First-principles data

Q: What does LDA give for SrMgPCl in P3m1, #156?
A: The volume is 25 Å³ per atom.